{"formula": "clean W(110)", "case": "MoCl5 adsorbed on a full inhibitor layer of butylamine (bound by BuNH2 → C4H10N* + ½ H2; 6.1 per nm²), less one molecule per cell,, lateral cell area 1.48 nm², under 10 Pa of gas", "xc": "transition-state theory on optB88-vdW//r2SCAN+rVV10", "remark": "not checked against measurements; it binds more strongly between the inhibitors; the adsorbed precursor is ionized, so this holds only at about one per cell; with estimated vibrations", "log10 of the fractional coverage of physisorbed or chemisorbed intact molecules in equilibrium with the gas at 400 °C, not counting reactions": -0.9}
{"formula": "bare Cu(111)", "case": "tetrakis(tert-butoxo)hafnium adsorbed on a full inhibitor layer of pyridine (bound by pyridine → C5H4N* + ½ H2; 4.7 per nm²), less one molecule per cell,, 1.48 nm² cell, gas at 10 Pa", "xc": "transition-state theory on r2SCAN+rVV10", "remark": "not checked against measurements; with estimated vibrations", "log10 of the fractional coverage of physisorbed or chemisorbed intact molecules in equilibrium with the gas at 250 °C, not counting reactions": -8.6}
{"formula": "amorphous SiO2 with 4.1 OH/nm²", "case": "Mo(CO)6 adsorbed on a full inhibitor layer of methanesulfonic acid (bound by MeSO3H + OH* → CH3SO3* + H2O; 3.4 per nm²), less one molecule per cell,, lateral cell area 1.45 nm², under 10 Pa of gas", "xc": "transition-state theory on optB88-vdW//r2SCAN+rVV10", "remark": "not checked against measurements; one patch of a glass that a learned potential made; the slab has a lower form; with estimated vibrations", "log10 of the fractional coverage of physisorbed or chemisorbed intact molecules in equilibrium with the gas at 250 °C, not counting reactions": -2.6}
{"formula": "amorphous Ta2O5 with 4.7 OH/nm²", "case": "MoO2Cl2 adsorbed on a full inhibitor layer of trimethoxy(propyl)silane (bound by Si(nPr)(OMe)3 + H* → SiC5H13O2* + CH4O; 1.6 per nm²), lateral cell area 1.27 nm², under 10 Pa of gas", "xc": "transition-state theory on rev-vdW-DF2//r2SCAN+rVV10", "remark": "not checked against measurements; one patch of a glass that a learned potential made; the slab has a lower form; with estimated vibrations", "log10 of the fractional coverage of physisorbed or chemisorbed intact molecules in equilibrium with the gas at 400 °C, not counting reactions": -8.0}
{"formula": "clean Mo(110)", "case": "diethylzinc adsorbed on a full inhibitor layer of aniline (bound by aniline → C6H6N* + ½ H2; 2.6 per nm²), lateral cell area 1.54 nm², under 10 Pa of gas", "xc": "transition-state theory on r2SCAN+rVV10", "remark": "not checked against measurements; with estimated vibrations", "log10 of the fractional coverage of physisorbed or chemisorbed intact molecules in equilibrium with the gas at 250 °C, not counting reactions": -7.5}
{"formula": "β-Si3N4(0001) with 6.0 OH and 6.0 NH per nm²", "case": "bis(2,4-dimethylpentadienyl)ruthenium adsorbed, 1.50 nm² cell, gas at 10 Pa", "xc": "transition-state theory on r2SCAN+rVV10", "remark": "not checked against measurements; the slab has a lower form", "log10 of the fractional coverage of physisorbed or chemisorbed intact molecules in equilibrium with the gas at 250 °C, not counting reactions": -6.1}
{"formula": "clean Pt(111)", "case": "acetic acid adsorbed, lateral cell area 1.07 nm², under 10 Pa of gas", "xc": "transition-state theory on rev-vdW-DF2//r2SCAN+rVV10", "remark": "this method missed its lab check on desorption; its electronic state is in doubt", "log10 of the fractional coverage of physisorbed or chemisorbed intact molecules in equilibrium with the gas at 250 °C, not counting reactions": -6.4}
{"formula": "bare Ru(0001)", "case": "dicarbonyl(cyclopentadienyl)(ethyl)ruthenium adsorbed on a full inhibitor layer of aniline (bound by aniline → C6H6N* + ½ H2; 1.9 per nm²), less one molecule per cell,, 1.57 nm² cell, gas at 10 Pa", "xc": "transition-state theory on r2SCAN+rVV10", "remark": "not checked against measurements; with estimated vibrations", "log10 of the fractional coverage of physisorbed or chemisorbed intact molecules in equilibrium with the gas at 250 °C, not counting reactions": 0.0}
{"formula": "amorphous HfO2 with 6.7 OH/nm²", "case": "trimethoxy(phenyl)silane adsorbed, lateral cell area 1.19 nm², under 10 Pa of gas", "xc": "transition-state theory on ωB97M-V//r2SCAN+rVV10", "remark": "not checked against measurements; includes a surface proton's move; one patch of a glass that a learned potential made", "log10 of the fractional coverage of physisorbed or chemisorbed intact molecules in equilibrium with the gas at 250 °C, not counting reactions": -2.0}
{"formula": "bare Pnma-NiSi(010) (b < a, c)", "case": "HfCl4 adsorbed on a full inhibitor layer of aniline (bound by aniline → C6H6N* + H*; 2.7 per nm²), lateral cell area 1.13 nm², under 10 Pa of gas", "xc": "transition-state theory on optB88-vdW//r2SCAN+rVV10", "remark": "not checked against measurements; the slab has a lower form; with estimated vibrations", "log10 of the fractional coverage of physisorbed or chemisorbed intact molecules in equilibrium with the gas at 250 °C, not counting reactions": -3.0}
{"formula": "amorphous Al2O3 with 7.2 OH/nm²", "case": "H2 adsorbed on a full inhibitor layer of trichloro(propyl)silane (bound by Si(nPr)Cl3 + H* → SiC3H7Cl2* + HCl; 2.7 per nm²), lateral cell area 1.11 nm², under 10 Pa of gas", "xc": "transition-state theory on rev-vdW-DF2//r2SCAN+rVV10", "remark": "r2SCAN+rVV10 missed its lab check on layers' densities and losses; one patch of a glass that a learned potential made; the slab has a lower form", "log10 of the fractional coverage of physisorbed or chemisorbed intact molecules in equilibrium with the gas at 250 °C, not counting reactions": -7.2}
{"formula": "hydroxylated m-ZrO2(-111) surface (4.5 bridging OH/nm²)", "case": "bis(ethylcyclopentadienyl)ruthenium adsorbed on a full inhibitor layer of 3-hexyne (bound by hexyne + H* → C6H11*; 3.0 per nm²), less one molecule per cell,, lateral cell area 1.33 nm², under 10 Pa of gas", "xc": "transition-state theory on r2SCAN+rVV10", "remark": "not checked against measurements; the reference layer relaxed to a lower form; with estimated vibrations", "log10 of the fractional coverage of physisorbed or chemisorbed intact molecules in equilibrium with the gas at 250 °C, not counting reactions": -7.5}
{"formula": "SiC (4H polytype, (0001) surface, one OH bound to each top Si)", "case": "tricarbonyl(trimethylenemethane)ruthenium adsorbed, lateral cell area 0.98 nm², under 10 Pa of gas", "xc": "transition-state theory on ωB97M-V//r2SCAN+rVV10", "remark": "not checked against measurements; on the hexagonally stacked one of this polytype's two terraces", "log10 of the fractional coverage of physisorbed or chemisorbed intact molecules in equilibrium with the gas at 250 °C, not counting reactions": -8.8}
{"formula": "clean (100)-oriented TiN surface", "case": "MoOF4 adsorbed on a full inhibitor layer of acetic acid (bound by AcOH → C2H3O2* + ½ H2; 5.6 per nm²), lateral cell area 1.78 nm², under 10 Pa of gas", "xc": "transition-state theory on r2SCAN+rVV10", "remark": "not checked against measurements; each molecule is taken to wait as the bound ion; its electronic state is in doubt; the adsorbed precursor is ionized, so this holds only at about one per cell; with estimated vibrations", "log10 of the fractional coverage of physisorbed or chemisorbed intact molecules in equilibrium with the gas at 400 °C, not counting reactions": -2.5}
{"formula": "Cu2O(100) with a bridging OH density of 5.6 nm⁻², as a model of the native oxide on Cu", "case": "tetrakis(dimethylamido)molybdenum adsorbed, lateral cell area 1.43 nm², under 10 Pa of gas", "xc": "transition-state theory on optB88-vdW//r2SCAN+rVV10", "remark": "not checked against measurements", "log10 of the fractional coverage of physisorbed or chemisorbed intact molecules in equilibrium with the gas at 250 °C, not counting reactions": -3.6}